HSE06 gives C on O's site next to Y on Zr's site in monoclinic ZrO2 [P21/c] (charge +2, spin 1/2, on the O site with 3 Zr at a mean 2.09 Å, about C1 symmetry, nucleus: Zr with 6 O at 2.07 to 2.24 Å and 1 C at 2.31 Å, 2.31 Å from the atom with the most spin) (remark: the isotropic part is numerically unsure by about 3 MHz; the isotropic part lacks core polarization) an A(⁹¹Zr) principal value (smallest in magnitude) of 3.16 MHz, a zirconium-91 principal hyperfine coupling (intermediate in magnitude) of -6.06 MHz and a largest-magnitude principal value of the ⁹¹Zr hyperfine tensor of -38.8 MHz.
HSE06 gives Sr_Hf-H_i in HfZrO4 [Pc] (polar orthorhombic phase, Hf and Zr in alternate (001) planes, charge 0, spin 1/2, about C1 symmetry, nucleus: Zr with 7 O at 2.02 to 2.29 Å, 4.02 Å from the atom with the most spin) (remark: this charge is never the stable one; the isotropic part is numerically unsure by about 3 MHz; the isotropic part lacks core polarization) an A(⁹¹Zr) principal value (smallest in magnitude) of -11.1 MHz, a zirconium-91 principal hyperfine coupling (intermediate in magnitude) of -11.3 MHz and a largest-magnitude principal value of the ⁹¹Zr hyperfine tensor of -26.7 MHz.